DFT results

| Compound | Space group | Case | Method | Remark | Result |
|---|---|---|---|---|---|
| alpha-quartz silica | - | Si-site Mg complexed with an O vacancy (Mg_Si–V_O), charge +1, spin 1/2, about C1 symmetry, nucleus: Mg with 3 O at 1.80 to 1.96 Å, part of the defect, 1.96 Å from the atom with the most spin | r²SCAN on HSE06 geometries | HSE06, which gave the structure, may spread the hole too far | quadrupole coupling eQVzz/h of ²⁵Mg -34.0 MHz; net spin on the atom (in its Voronoi cell) -0.010 electrons |
| 4H-silicon carbide | - | Si-site Mg complexed with a C vacancy (Mg_Si–V_C), 4H polytype, charge -1, spin 1/2, on the hexagonal site of C and the quasi-cubic site of Si, about Cs symmetry, nucleus: Mg with 3 C at 2.09 to 2.12 Å, part of the defect, 3.0 Å from the atom with the most spin | r²SCAN on HSE06 geometries | - | quadrupole coupling eQVzz/h of ²⁵Mg 16.6 MHz; net spin on the atom (in its Voronoi cell) 0.029 electrons |
| periclase (magnesium oxide) | - | magnesium divacancy (V_Mg–V_Mg), charge -2, spin 1, about D2h symmetry, nucleus: Mg with 6 O at 2.04 to 2.16 Å, 2.11 Å from the atom with the most spin, mean of 4 alike | DFT-HSE06 | - | quadrupole coupling eQVzz/h of ²⁵Mg 5.10 MHz; field-gradient asymmetry η 0.04; net spin on the atom (in its Voronoi cell) -0.004 electrons; net s spin on the atom (in its PAW sphere) -0.001 electrons; net p spin on the atom (in its PAW sphere) -0.001 electrons |
| silicon-I | - | substitutional Mg (Mg_Si), charge +1, spin 3/2, about Td symmetry, nucleus: Mg with 4 Si at 2.59 to 2.62 Å, part of the defect and with the most spin | r²SCAN on HSE06 geometries | a mean over unlike nuclei or directions | quadrupole coupling eQVzz/h of ²⁵Mg 0.00 MHz; net spin on the atom (in its Voronoi cell) 0.300 electrons |
| monoclinic hafnium oxide | - | Hf-site Mg complexed with O-site N (Mg_Hf–N_O), charge +2, spin 1/2, on the O site with 3 Hf at a mean 2.08 Å, about C1 symmetry, nucleus: Mg with 4 O at 1.93 to 2.02 Å and 1 N at 2.03 Å, part of the defect, 2.03 Å from the atom with the most spin | r²SCAN on HSE06 geometries | - | quadrupole coupling eQVzz/h of ²⁵Mg 13.6 MHz; net spin on the atom (in its Voronoi cell) 0.023 electrons |
| wurtzite zinc oxide | - | Zn-site Mg complexed with a Zn vacancy (Mg_Zn–V_Zn), charge 0, spin 1, about C1 symmetry, nucleus: Mg with 4 O at 1.89 to 1.98 Å, part of the defect, 3.33 Å from the atom with the most spin | r²SCAN on HSE06 geometries | - | quadrupole coupling eQVzz/h of ²⁵Mg -6.02 MHz; net spin on the atom (in its Voronoi cell) -0.001 electrons |
| IGZO (InGaZnO4) | P2/m | Zn-site Mg complexed with a F interstitial defect (Mg_Zn–F_i), Ga and Zn ordered in rows, charge 0, spin 1/2, about C1 symmetry, nucleus: Mg with 1 F at 1.88 Å and 5 O at 1.96 to 2.18 Å, part of the defect, 2.18 Å from the atom with the most spin | DD-PBE0 on HSE06 geometries | a lower, rearranged state exists | quadrupole coupling eQVzz/h of ²⁵Mg -10.8 MHz; net spin on the atom (in its Voronoi cell) 0.002 electrons |
| carbon (C) | Fd-3m | substitutional Mg (Mg_C), charge +1, spin 3/2, about Td symmetry, nucleus: Mg with 12 C at 1.87 to 2.56 Å, part of the defect, 1.87 Å from the atom with the most spin | PBEsol on HSE06 geometries | - | quadrupole coupling eQVzz/h of ²⁵Mg 0.00 MHz; net spin on the atom (in its Voronoi cell) 0.183 electrons |
| alpha-alumina | R-3c | Al-site Mg complexed with a H interstitial defect (Mg_Al–H_i), charge -1, spin 1/2, about C3 symmetry, nucleus: Mg with 1 H at 1.90 Å and 6 O at 1.99 to 2.07 Å, part of the defect, 1.9 Å from the atom with the most spin | r²SCAN on HSE06 geometries | this charge is never the stable one | quadrupole coupling eQVzz/h of ²⁵Mg 0.37 MHz; net spin on the atom (in its Voronoi cell) 0.005 electrons |
| tetragonal strontium titanate | - | Ti-site Mg (Mg_Ti), charge -1, spin 1/2, about C1 symmetry, nucleus: Mg with 6 O at 2.02 to 2.10 Å, part of the defect, 2.1 Å from the atom with the most spin | DD-PBE0 on HSE06 geometries | this charge is never the stable one; some of the distortion may be the host's own | quadrupole coupling eQVzz/h of ²⁵Mg 3.19 MHz; net spin on the atom (in its Voronoi cell) 0.003 electrons |
| hexagonal gallium nitride | - | Ga-site Mg (Mg_Ga), charge 0, spin 1/2, about C1 symmetry, nucleus: Mg with 4 N at 2.03 to 2.05 Å, part of the defect, 2.05 Å from the atom with the most spin | DFT-HSE06 | may not be the lowest state of this charge; the cell is far too small for this state | quadrupole coupling eQVzz/h of ²⁵Mg -1.28 MHz; field-gradient asymmetry η 0.23; net spin on the atom (in its Voronoi cell) 0.000 electrons; net s spin on the atom (in its PAW sphere) -0.001 electrons; net d spin on the atom (in its PAW sphere) 0.001 electrons |